Within LAK ΔSCF on r²SCAN geometries, an In atom (neighbours O at 2.15, 2.18, 2.21, 2.24, 2.28 and 2.28 Å; nearest metal Zn at 3.00 Å) in a-In-Zn-O (cation ratio In:Zn = 1:2) (non-defective cell, melt-quench realization 5) (remark: not checked against measurements; a learned potential made the glass) is found to have an In 3d chemical shift in binding energy, referenced to the average of all In sites in the defect-free film of 0.02 eV.